Calculated properties

Compound  Space group  System  Functional  Result
HfO₄V  R3̄m, rhombohedral  -  PBEsol  N(E) within ~0.2 eV of E_F 0.488 states/eV per atom; spin polarization near the Fermi level 100 %; maximum atom-resolved spin moment 1.076 μ_B
V6BiN2  P312  -  PBE  N(E) within ~0.2 eV of E_F 0.871 states/eV per atom
PbB2CGe  Ima2  at 9 GPa  PBEsol  N(E) within ~0.2 eV of E_F 0.158 states/eV per atom
IrMo  P6̄m2, hexagonal  -  PBE  N(E) within ~0.2 eV of E_F 0.784 states/eV per atom; mean Fermi speed 5.781 10⁵ m/s
MoS₄V  P6̄m2, hexagonal  (0001) biaxial strain, ε = +3%  r2SCAN+rVV10  N(E) within ~0.2 eV of E_F 0.131 states/eV per atom; spin polarization near the Fermi level -4.73 %; maximum atom-resolved spin moment 1.111 μ_B
MoN₂Zr  P4/mmm, tetragonal  -  PBEsol  N(E) within ~0.2 eV of E_F 0.634 states/eV per atom; mean Fermi speed 5.205 10⁵ m/s
AuCuGaNi  F4̄3m, cubic  -  PBE  N(E) within ~0.2 eV of E_F 0.457 states/eV per atom; mean Fermi speed 7.646 10⁵ m/s
AlCo₂Cu₂  Imm2, orthorhombic  -  optB88-vdW  N(E) within ~0.2 eV of E_F 0.664 states/eV per atom; spin polarization near the Fermi level -37.68 %; maximum atom-resolved spin moment 1.424 μ_B